DFT (PBEsol) predicts that tetragonal ordered Cs1.5Rb0.5N3Cl (P4) has an isotropic shear modulus μ (Hill approximation) of 7.72 GPa, a Hill-averaged Young's modulus of 20.19 GPa, a C11 of 28.86 GPa, a C12 of 14.38 GPa and a C13 of 9.31 GPa.

DFT (PBEsol) gives tetragonal MgCaTe2 (P4/mmm) an isotropic shear modulus μ (Hill approximation) of 27.13 GPa, a Hill-averaged Young's modulus of 67.55 GPa, a C11 of 79.45 GPa, a C12 of 34.09 GPa, a C13 of 18.92 GPa and a C33 of 94.54 GPa.

PET-OMAD-S (machine-learned potential) predicts that cubic Nb2TiMo (F-43m) has an isotropic shear modulus μ (Hill approximation) of 25.62 GPa, a Hill-averaged Young's modulus of 72.82 GPa, a C11 of 208.8 GPa, a C12 of 126.8 GPa, a C44 of 18.52 GPa and a Poisson's ratio (Voigt–Reuss–Hill average) of 0.421.

DFT (PBEsol) predicts that rhombohedral Ag8SF6 (R-3) has an isotropic shear modulus μ (Hill approximation) of 8.13 GPa, a Hill-averaged Young's modulus of 23.54 GPa, a C11 of 88.17 GPa, a C12 of 74.14 GPa, a C13 of 68.90 GPa and a C33 of 76.99 GPa.

SevenNet-l3i5 (machine-learned potential) predicts that Pt2Co4AlGa5 (I4/mmm) has an isotropic shear modulus μ (Hill approximation) of 41.12 GPa, a Hill-averaged Young's modulus of 114.8 GPa, a C11 of 247.5 GPa, a C12 of 136.4 GPa, a C13 of 169.5 GPa and a C33 of 211.7 GPa.

SevenNet-0 (machine-learned potential) predicts that tetragonal Sr2BiBr2 (I4/mmm) has an isotropic shear modulus μ (Hill approximation) of 12.00 GPa, a Hill-averaged Young's modulus of 32.14 GPa, a C11 of 52.90 GPa, a C12 of 31.77 GPa, a C13 of 15.21 GPa and a C33 of 69.41 GPa.

PET-OMat-S (machine-learned potential) gives orthorhombic In2Ga3BSb6 (Pmm2) an isotropic shear modulus μ (Hill approximation) of 24.58 GPa, a Hill-averaged Young's modulus of 62.67 GPa, a Poisson's ratio (Voigt–Reuss–Hill average) of 0.275, a hardness (Vickers, empirical estimate) of 3.712 GPa, a longitudinal sound speed in the polycrystalline material of 3.803 km s⁻¹ and a transverse sound velocity v_t of the polycrystalline aggregate of 2.119 km s⁻¹.

MACE-MPA-0 (machine-learned potential) gives rhombohedral YAuSe2 (R-3m) an isotropic shear modulus μ (Hill approximation) of 10.45 GPa, a Hill-averaged Young's modulus of 29.28 GPa, a C11 of 57.15 GPa, a C12 of 26.88 GPa, a C13 of 47.77 GPa and a C33 of 155.6 GPa.

PET-OMat-S (machine-learned potential) predicts that TiIrSi2 (Pmc21) has an isotropic shear modulus μ (Hill approximation) of 53.64 GPa, a Hill-averaged Young's modulus of 145.9 GPa, a Poisson's ratio (Voigt–Reuss–Hill average) of 0.360, a longitudinal sound speed in the polycrystalline material of 5.348 km s⁻¹, a transverse sound velocity v_t of the polycrystalline aggregate of 2.503 km s⁻¹ and an elastic-constant Debye temperature T_D of 345.1 K.

PET-OMat-S (machine-learned potential) gives cubic RuPdSi (F-43m) an isotropic shear modulus μ (Hill approximation) of 65.17 GPa, a Hill-averaged Young's modulus of 174.9 GPa, a C11 of 352.5 GPa, a C12 of 100.8 GPa, a C44 of 40.58 GPa and a Poisson's ratio (Voigt–Reuss–Hill average) of 0.342.

PET-MAD-S 1.6 (machine-learned potential) gives GaSbAs2 (R-3m) an isotropic shear modulus μ (Hill approximation) of 39.75 GPa, a Hill-averaged Young's modulus of 99.84 GPa, a C11 of 119.1 GPa, a C12 of 39.19 GPa, a C13 of 45.21 GPa and a C33 of 115.5 GPa.

MACE-MPA-0 (machine-learned potential) predicts that KLuO2 (P63/mmc) has an isotropic shear modulus μ (Hill approximation) of 51.04 GPa, a Hill-averaged Young's modulus of 127.9 GPa, a C11 of 190.6 GPa, a C12 of 54.56 GPa, a C13 of 31.28 GPa and a C33 of 167.2 GPa.

PET-OMAD-S (machine-learned potential) gives tetragonal Ga2AlPAs2 (I-4m2) an isotropic shear modulus μ (Hill approximation) of 37.22 GPa, a Hill-averaged Young's modulus of 94.68 GPa, a C11 of 127.7 GPa, a C12 of 27.62 GPa, a C13 of 52.39 GPa and a C33 of 102.8 GPa.

PET-MAD-S 1.6 (machine-learned potential) gives SrCuIn2Ge (I4mm) an isotropic shear modulus μ (Hill approximation) of 33.96 GPa, a Hill-averaged Young's modulus of 85.71 GPa, a C11 of 101.6 GPa, a C12 of 30.19 GPa, a C13 of 43.03 GPa and a C33 of 106.2 GPa.

MACE-MPA-0 (machine-learned potential) gives tetragonal BaRh2GeAs (I4mm) an isotropic shear modulus μ (Hill approximation) of 36.27 GPa, a Hill-averaged Young's modulus of 93.07 GPa, a C11 of 131.2 GPa, a C12 of 54.66 GPa, a C13 of 53.58 GPa and a C33 of 79.22 GPa.

DFT (PBEsol) predicts that triclinic RbMgAsBrCl5 (P1) has an isotropic shear modulus μ (Hill approximation) of 6.62 GPa, a Hill-averaged Young's modulus of 17.52 GPa, a maximum phonon frequency at Γ (simulation cell) of 312.4 cm⁻¹, a mixing enthalpy with respect to P312 RbMgAsCl6 and P312 RbMgAsBr6 of -0.443 meV/atom, a Poisson's ratio (Voigt–Reuss–Hill average) of 0.324 and a longitudinal sound speed in the polycrystalline material of 3.059 km s⁻¹.

PET-MAD-S 1.6 (machine-learned potential) gives monoclinic ordered Cs0.5K0.5CdAs0.25P0.75 (Cm) an isotropic shear modulus μ (Hill approximation) of 21.24 GPa, a Hill-averaged Young's modulus of 52.11 GPa, a maximum phonon frequency at Γ (simulation cell) of 291.8 cm⁻¹, a mixing enthalpy with respect to P-3m1 CsKCd2P2 and P-3m1 CsKCd2As2 of 2.405 meV/atom, a Poisson's ratio (Voigt–Reuss–Hill average) of 0.227 and a longitudinal sound speed in the polycrystalline material of 3.725 km s⁻¹.

DFT (PBEsol) predicts that K3Sc2AlSb3H3 (R3) has an isotropic shear modulus μ (Hill approximation) of 7.79 GPa, a Hill-averaged Young's modulus of 20.77 GPa, a C11 of 43.42 GPa, a C12 of 26.92 GPa and a C13 of 15.17 GPa.

PET-OMat-S (machine-learned potential) predicts that Ti6Mn3Al2Tl (Cmmm) has an isotropic shear modulus μ (Hill approximation) of 54.47 GPa, a Hill-averaged Young's modulus of 143.5 GPa, a Poisson's ratio (Voigt–Reuss–Hill average) of 0.317, a longitudinal sound speed in the polycrystalline material of 5.636 km s⁻¹, a transverse sound velocity v_t of the polycrystalline aggregate of 2.916 km s⁻¹ and an elastic-constant Debye temperature T_D of 391.1 K.

DFT (PBEsol) predicts that trigonal MgBePH (P3m1) has an isotropic shear modulus μ (Hill approximation) of 47.20 GPa, a Hill-averaged Young's modulus of 116.4 GPa, a C11 of 177.9 GPa, a C12 of 70.25 GPa, a C13 of 28.16 GPa and a C33 of 94.48 GPa.

PET-OMat-S (machine-learned potential) gives tetragonal MoPdZn2 (P4/mmm) an isotropic shear modulus μ (Hill approximation) of 55.82 GPa, a Hill-averaged Young's modulus of 149.0 GPa, a C11 of 264.9 GPa, a C12 of 87.03 GPa, a C13 of 119.4 GPa and a C33 of 181.9 GPa.

DFT-LDA gives cubic Na8SeO3 (Pm-3m) an isotropic shear modulus μ (Hill approximation) of 23.98 GPa, a Hill-averaged Young's modulus of 60.99 GPa, a maximum phonon frequency at Γ (simulation cell) of 336.4 cm⁻¹, a Poisson's ratio (Voigt–Reuss–Hill average) of 0.272, a longitudinal sound speed in the polycrystalline material of 5.328 km s⁻¹ and a transverse sound velocity v_t of the polycrystalline aggregate of 2.983 km s⁻¹.

PET-OMat-S (machine-learned potential) predicts that trigonal La2Pd3NiAl2 (P3m1) has an isotropic shear modulus μ (Hill approximation) of 29.17 GPa, a Hill-averaged Young's modulus of 78.18 GPa, a C11 of 137.7 GPa, a C12 of 69.52 GPa, a C13 of 55.39 GPa and a C33 of 107.5 GPa.

PET-MAD-S 1.6 (machine-learned potential) predicts that NbRuCu2 (P4/mmm) has an isotropic shear modulus μ (Hill approximation) of 64.75 GPa, a Hill-averaged Young's modulus of 173.4 GPa, a C11 of 262.6 GPa, a C12 of 227.4 GPa, a C13 of 112.8 GPa and a C33 of 230.5 GPa.

PET-MAD-S 1.6 (machine-learned potential) predicts that rhombohedral LaScSe2 (R3m) has an isotropic shear modulus μ (Hill approximation) of 40.17 GPa, a Hill-averaged Young's modulus of 102.4 GPa, a C11 of 117.3 GPa, a C12 of 44.47 GPa, a C13 of 59.76 GPa and a C33 of 122.3 GPa.

SevenNet-l3i5 (machine-learned potential) predicts that orthorhombic Ti3NbSi2 (Cmmm) has an isotropic shear modulus μ (Hill approximation) of 37.49 GPa, a Hill-averaged Young's modulus of 103.1 GPa, a Poisson's ratio (Voigt–Reuss–Hill average) of 0.375, a longitudinal sound speed in the polycrystalline material of 6.013 km s⁻¹, a transverse sound velocity v_t of the polycrystalline aggregate of 2.689 km s⁻¹ and an elastic-constant Debye temperature T_D of 361.3 K.

MACE-MPA-0 (machine-learned potential) predicts that orthorhombic TaCuAl (Imma) has an isotropic shear modulus μ (Hill approximation) of 101.7 GPa, a Hill-averaged Young's modulus of 258.8 GPa, a Poisson's ratio (Voigt–Reuss–Hill average) of 0.273, a longitudinal sound speed in the polycrystalline material of 5.592 km s⁻¹, a transverse sound velocity v_t of the polycrystalline aggregate of 3.126 km s⁻¹ and an elastic-constant Debye temperature T_D of 425.4 K.

Stillinger-Weber (force field) gives CdZn2HgSTe3 (Amm2) an isotropic shear modulus μ (Hill approximation) of 21.78 GPa, a Hill-averaged Young's modulus of 57.95 GPa, a maximum phonon frequency at Γ (simulation cell) of 399.0 cm⁻¹, a mixing enthalpy with respect to Amm2 CdHg3STe3 and Amm2 CdZn3STe3 of 8.203 meV/atom, a Poisson's ratio (Voigt–Reuss–Hill average) of 0.330 and a longitudinal sound speed in the polycrystalline material of 3.708 km s⁻¹.

PET-MAD-S 1.6 (machine-learned potential) gives orthorhombic La2PdCuZn4 (Amm2) an isotropic shear modulus μ (Hill approximation) of 21.22 GPa, a Hill-averaged Young's modulus of 57.91 GPa, a Poisson's ratio (Voigt–Reuss–Hill average) of 0.365, a longitudinal sound speed in the polycrystalline material of 3.626 km s⁻¹, a transverse sound velocity v_t of the polycrystalline aggregate of 1.674 km s⁻¹ and an elastic-constant Debye temperature T_D of 208.8 K.

PET-OMat-S (machine-learned potential) gives trigonal ordered In0.5Al1.5NP (P3m1) an isotropic shear modulus μ (Hill approximation) of 45.63 GPa, a Hill-averaged Young's modulus of 118.1 GPa, a C11 of 140.0 GPa, a C12 of 52.74 GPa, a C13 of 68.71 GPa and a C33 of 231.0 GPa.

PET-OMAD-S (machine-learned potential) gives cubic Hf3VC4 (Pm-3m) an isotropic shear modulus μ (Hill approximation) of 162.0 GPa, a Hill-averaged Young's modulus of 396.6 GPa, a C11 of 539.9 GPa, a C12 of 89.25 GPa, a C44 of 129.6 GPa and a Poisson's ratio (Voigt–Reuss–Hill average) of 0.224.

MACE-MPA-0 (machine-learned potential) predicts that cubic Zr6PtPd (Pm-3) has an isotropic shear modulus μ (Hill approximation) of 29.40 GPa, a Hill-averaged Young's modulus of 82.07 GPa, a C11 of 182.2 GPa, a C12 of 106.2 GPa, a C44 of 24.73 GPa and a Poisson's ratio (Voigt–Reuss–Hill average) of 0.396.